Q: What does r²SCAN give for tetragonal V2CrB2 (space group P4/mbm, No. 127)?
A: The heat of formation is -0.7 eV atom⁻¹.

Q: What does GGA-PBE give for delafossite AgScO2 (space group R-3m)?
A: The heat of formation is -2.3 eV atom⁻¹.